Computed values

Calculations on the gas-phase dissociation Ge(OH)2 → Ge(OH) + OH with B2GP-PLYP-D3(BJ)//ωB97X-D3(BJ) (remark: not checked against measurements) yield a bond dissociation energy at 0 K of 4.53 eV.
Calculations on heavily doped SiGe (F-43m) with 1.56% substitution of Si by B ([B] = 3.7×10²⁰ cm⁻³) (non-SOC calculation, ordered alloy host at its undoped r2SCAN lattice constants, periodic neutral impurity array) with TASK on r2SCAN geometries (remark: not checked against measurements) yield a Fermi level below the valence band edge of 0.213 eV and a Fermi level below the conduction band edge of 1.304 eV.
Calculations on an isolated Rh adatom at an Mn-alloyed A-type step edge on Rh(111) (Mn in alternate edge sites) with PBEsol (remark: the same calculation in r2SCAN+rVV10 missed its lab check on metal adatoms; the adatom is metastable, as it's lower once it enters or rearranges the surface; the added element's arrangement is assumed) yield an adsorption energy at the step's foot, from the free atom (negative if bound) of -6.273 eV.
With HSE06 on r2SCAN geometries, we obtain for an O atom (bonded to 1 In, 2 Ga and 1 Zn; to 1 In and 2 Ga without the defect; 2.45 Å from the defect) at interstitial H (charge -1; as H on metal; nearest metals In at 1.8 Å, Ga at 2.1 Å, Ga at 2.6 Å, Ga at 2.8 Å and Ga at 2.8 Å) in non-crystalline InGaZnO4 formed by cooling at 3 kelvin per picosecond (remark: such values missed their lab check; a learned potential made the glass; usually not the lowest form at this charge; includes a lasting rearrangement of the glass) a quadrupole coupling C_Q of ¹⁷O of 2.99 MHz.